First-principles data

We ran DFT-r2SCAN on cubic perovskite CsCaF3 [Pm-3m] and found that its crystal density is 4.15 g/cm³, its energy above the convex hull of competing phases is -11 meV per atom and its cohesion energy is 4.82 eV/atom.
When K2Na2SrP2 [R-3m] is calculated with r2SCAN+rVV10, the crystal density is 2.40 g/cm³, the energy above the convex hull of competing phases is 55 meV per atom and the cohesion energy is 2.49 eV/atom.
When Na2PdH4 [I4/mmm] is calculated with r2SCAN+rVV10, the crystal density is 2.93 g/cm³, the energy above the convex hull of competing phases is -4 meV per atom and the cohesion energy is 2.60 eV/atom.
We ran DFT-r2SCAN on Ti2Ga [P63/mmc] and found that its crystal density is 5.73 g/cm³, its energy above the convex hull of competing phases is 1 meV per atom, its cohesion energy is 4.52 eV/atom and its N(E_F) is 0.98 per eV per atom.
We ran DFT-PBE on InZrS2 [R-3m] and found that its crystal density is 4.69 g/cm³, its energy above the convex hull of competing phases is 40 meV per atom, its cohesion energy is 4.79 eV/atom and its N(E_F) is 0.52 per eV per atom.
We ran r2SCAN+rVV10 on Tl4BaV2O8 [P42/mnm] and found that its crystal density is 6.87 g/cm³ and its cohesion energy is 5.03 eV/atom.
We ran vdW-DF3-opt2 on RbIrSi [P4/nmm] and found that its crystal density is 5.91 g/cm³, its energy above the convex hull of competing phases is 57 meV per atom and its N(E_F) is 0.21 per eV per atom.
When Rb2Li12S7 [P-6] is calculated with r2SCAN+rVV10, the crystal density is 2.28 g/cm³ and the cohesion energy is 3.48 eV/atom.
When magnesium chloride (MgCl2) [P-31m] is calculated with DFT-r2SCAN, the crystal density is 2.48 g/cm³, the energy above the convex hull of competing phases is 41 meV per atom and the cohesion energy is 3.56 eV/atom. In experiments on MgCl2 (R-3m), the density is 2.325 g/cm³ (298 K) and the cohesive energy is 246.88 kcal/mol (single crystal, atomization enthalpy at 298.15 K).
We ran r2SCAN+rVV10 on Cu2MnHfS4 [Pm] and found that its crystal density is 5.63 g/cm³, its energy above the convex hull of competing phases is 16 meV per atom and its cohesion energy is 4.87 eV/atom.
When InSnTeI [Pmn21] is calculated with r2SCAN+rVV10, the crystal density is 5.97 g/cm³, the energy above the convex hull of competing phases is 25 meV per atom and the cohesion energy is 2.91 eV/atom.
We ran DFT-r2SCAN on half-Heusler TaRuSb and found that its crystal density is 11.51 g/cm³, its energy above the convex hull of competing phases is -150 meV per atom and its cohesion energy is 6.06 eV/atom.
When RaNbO3F [Cmc21] is calculated with DFT-r2SCAN, the crystal density is 6.50 g/cm³, the energy above the convex hull of competing phases is 67 meV per atom and the cohesion energy is 6.15 eV/atom.
When Li5Sb4 [Immm] is calculated with r2SCAN+rVV10, the crystal density is 4.66 g/cm³, the energy above the convex hull of competing phases is 55 meV per atom, the cohesion energy is 2.64 eV/atom and the N(E_F) is 0.21 per eV per atom.
We ran DFT-r2SCAN on NiPdZn2 [I4/mmm] and found that its crystal density is 9.58 g/cm³, its energy above the convex hull of competing phases is 36 meV per atom, its cohesion energy is 3.31 eV/atom and its N(E_F) is 0.24 per eV per atom.
We ran r2SCAN+rVV10 on ThAlH [Cmcm] and found that its crystal density is 8.00 g/cm³, its energy above the convex hull of competing phases is -12 meV per atom, its cohesion energy is 4.69 eV/atom and its N(E_F) is 0.21 per eV per atom.